First-principles data

At the r2SCAN+rVV10 with HSE06 band edges level, the Rb2S3 (110)/Al6Ge5 (11-20) heterojunction shows a valence offset (film less substrate) of -0.565 eV and a conduction offset (film less substrate) of 1.02 eV. At the r2SCAN+rVV10 with HSE06 band edges level, the MoSe2 (0001)/Rb2O (111) heterojunction shows a valence offset (film less substrate) of -0.102 eV and a conduction offset (film less substrate) of -1.45 eV. According to r2SCAN+rVV10 with HSE06 band edges, the MgCl2 (0001)/SnO2 (100) heterojunction has a valence offset (film less substrate) of 0.0309 eV and a conduction offset (film less substrate) of 4.18 eV. At the r2SCAN+rVV10 with HSE06 band edges level, the Sb2S3 (100)/InGaAs2 (001) [zincblende (100)] heterojunction shows a valence offset (film less substrate) of -1.60 eV and a conduction offset (film less substrate) of -0.378 eV. According to r2SCAN+rVV10 with HSE06 band edges, the Ca3WO6 (10-1)/Cu3TaTe4 (110) heterojunction has a valence offset (film less substrate) of -2.24 eV and a conduction offset (film less substrate) of 0.742 eV. At the r2SCAN+rVV10 with HSE06 band edges level, the SrGa4O7 (100)/Si (110) heterojunction, fit 2 shows a valence offset (film less substrate) of -2.72 eV and a conduction offset (film less substrate) of 0.542 eV. According to r2SCAN+rVV10 with HSE06 band edges, the hexagonal CdSe (10-10)/Ag2BaGeS4 (001) heterojunction has a valence offset (film less substrate) of -0.328 eV and a conduction offset (film less substrate) of -0.497 eV. At the r2SCAN+rVV10 with HSE06 band edges level, the Si2N2O (010)/TeO3 (0001) heterojunction, fit 3 shows a valence offset (film less substrate) of 0.792 eV and a conduction offset (film less substrate) of 4.30 eV. At the r2SCAN+rVV10 with HSE06 band edges level, the triclinic HfZrO4 (110) [baddeleyite (110)]/TiO2 (100) (P4_2/mnm) heterojunction shows a valence offset (film less substrate) of -0.0455 eV and a conduction offset (film less substrate) of 1.95 eV. At the r2SCAN+rVV10 with HSE06 band edges level, the AlInP2 (100) [zincblende (110)]/monoclinic Ga2O3 (100) heterojunction shows a valence offset (film less substrate) of 2.75 eV and a conduction offset (film less substrate) of 0.768 eV. At the r2SCAN+rVV10 with HSE06 band edges level, the KBr (100)/KO (010) heterojunction shows a valence offset (film less substrate) of -2.12 eV and a conduction offset (film less substrate) of -0.845 eV. According to r2SCAN+rVV10 with HSE06 band edges, the AlInAs2 (001) [zincblende (100)]/cubic GeTe (100) heterojunction has a valence offset (film less substrate) of -1.01 eV and a conduction offset (film less substrate) of 0.109 eV. According to r2SCAN+rVV10 with HSE06 band edges, the AlP (110)/CuGaS2 (110) heterojunction has a valence offset (film less substrate) of -0.112 eV and a conduction offset (film less substrate) of -0.0306 eV. According to r2SCAN+rVV10 with HSE06 band edges, the Ge (111)/MgWO4 (010) heterojunction has a valence offset (film less substrate) of 4.23 eV and a conduction offset (film less substrate) of 0.0840 eV. According to r2SCAN+rVV10 with HSE06 band edges, the SrF2 (111)/SiO2 (001) (P4_12_12) heterojunction has a valence offset (film less substrate) of -0.647 eV and a conduction offset (film less substrate) of 0.869 eV. According to r2SCAN+rVV10 with HSE06 band edges, the KCuO2 (010)/BaSnO3 (100) heterojunction has a valence offset (film less substrate) of -0.475 eV and a conduction offset (film less substrate) of -0.116 eV.